First-principles data

Within TPSSh, hexagonal RbScO2 [P6_3/mmc] (P = 4.5 GPa) is found to have a theoretical lowest direct band-gap energy E_dir of 5.034 eV.